crystal	symmetry	case	functional	remark	surface energy [J/m2]	experiment
Si<sub>6</sub>TaW<sub>2</sub> (001) surface	Fmmm	13.8 Å film	PBE	-	2.24	-
ordered Sc<sub>0.5</sub>Al<sub>0.5</sub>N (101) surface	I4<sub>1</sub>/amd	7.7 Å film	PBEsol	-	1.85	-
LuYOsAg	F-43m	(110) surface, 4.8 Å film	PET-MAD-S 1.6 (machine-learned potential)	-	1.26	-
BLaNNi (100) surface	P4/nmm	5.6 Å film	PET-OMat-S (machine-learned potential)	-	1.41	-
ordered Ca<sub>2</sub>Si<sub>0.5</sub>Ge<sub>0.5</sub> (101) surface	P4/mmm	12.3 Å film	PBEsol	-	0.54	-
NiSi<sub>2</sub>Ti (100) surface	Pmn2<sub>1</sub>	7.6 Å film	PBE	-	1.35	-
ordered In<sub>0.5</sub>Ga<sub>0.5</sub>N (11-20) surface	P3m1	10.1 Å film	LDA	doubtful: it includes the strain energy of another functional's geometry	1.51	-
Zr3CN	R-3	(0001) surface, 10.5 Å film	PET-OMat-S (machine-learned potential)	-	2.62	-
ordered In<sub>0.5</sub>Ga<sub>0.5</sub>P<sub>0.5</sub>As<sub>0.5</sub> (11-20) surface	P3m1	4.1 Å film	PET-OMAD-S+D3(BJ) (machine-learned potential)	-	0.79	-
AsLi<sub>3</sub> (111) surface	Pm-3m	9.1 Å film	RPBE	doubtful: it includes the strain energy of another functional's geometry	0.38	-
O<sub>6</sub>P<sub>2</sub>Zn (001) surface	C2/c	4.7 Å film	PBE	-	0.78	-
KLaC2O6	Pmn21	(100) surface, 5.1 Å film	PBEsol	-	0.67	-
PdSeS	Pca21	(100) surface, 11.7 Å film	WC	doubtful: it includes the strain energy of another functional's geometry	0.52	-
strontianite (CO<sub>3</sub>Sr)	Pnma	(001) surface plane, 8.5 Å film	PBE+D3	doubtful: it includes the strain energy of another functional's geometry	0.85	-
CoRuSb<sub>2</sub>Si<sub>2</sub> (11-20) surface	R3m	8.3 Å film	SevenNet-l3i5 (machine-learned potential)	-	0.93	-
ISi<sub>2</sub>Y<sub>3</sub> (11-20) surface	P-3m1	6.2 Å film	PBE	doubtful: it includes the strain energy of another functional's geometry	1.22	-
rock salt NSc (001) surface	-	4.5 Å film	PW91	doubtful: it includes the strain energy of another functional's geometry	1.27	-
ordered In<sub>0.2</sub>Ga<sub>0.8</sub>Sb (11-20) surface	R3m	8.8 Å film	PBE	doubtful: it includes the strain energy of another functional's geometry	0.37	-
TaN	P-62m	(10-10) surface, 15.1 Å film	LDA	doubtful: it includes the strain energy of another functional's geometry	3.90	-
RhRu<sub>2</sub> (001) surface	C2/m	12.3 Å film	PBEsol	-	2.84	-
As<sub>2</sub>STe<sub>2</sub> (010) surface	C2/m	5.8 Å film	PBE	-	0.19	-
rutile (O<sub>2</sub>Ti)	-	(101) surface plane, 12.5 Å film	r2SCAN	doubtful: it includes the strain energy of another functional's geometry	1.31	O2Ti (rutile, P42/mnm): mean surface energy = 2.2 J/m² (anhydrous surface)
Ru<sub>2</sub>TaTi (110) surface	P4/mmm	8.7 Å film	rev-vdW-DF2	doubtful: it includes the strain energy of another functional's geometry	2.56	-
ordered Mg<sub>0.5</sub>Cd<sub>0.5</sub>S (11-20) surface	P3m1	12.2 Å film	PBE+D3	doubtful: it includes the strain energy of another functional's geometry	0.61	-
Ge<sub>4</sub>Se<sub>3</sub>Sn<sub>2</sub>Te<sub>3</sub> (010) surface	Cm	12.5 Å film	rev-vdW-DF2	doubtful: it includes the strain energy of another functional's geometry	0.39	-
InI	Cmcm	(100) surface, 4.7 Å film	PET-OMAD-S (machine-learned potential)	-	0.14	-
Li2Zn	R3m	(11-20) surface, 7.1 Å film	PET-OMat-S (machine-learned potential)	-	0.48	-
Co<sub>2</sub>FeMn (010) surface	Imm2	4.0 Å film	MEAM (force field)	-	1.98	-
ZrTi3O8	Cmmm	(010) surface, 10.0 Å film	MACE-MPA-0 (machine-learned potential)	-	0.65	-
BaSe2	C2/c	(010) surface, 4.8 Å film	SevenNet-0 (machine-learned potential)	doubtful	0.36	-
AlMg (001) surface	Fd-3m	6.4 Å film	PBEsol	-	0.91	-
CrB-type CaSi	Cmcm	(001) surface, 15.6 Å film	PBEsol	doubtful: it includes the strain energy of another functional's geometry	0.89	-